With r²SCAN+DMFT on the frontier bands at 600 K, paramagnetic, we obtain for titanium(III) oxide [Pbcn, no. 60] (bands: r2scan, kelvin: 600) a long-lived local moment from DMFT on the frontier bands of 1 μ_B.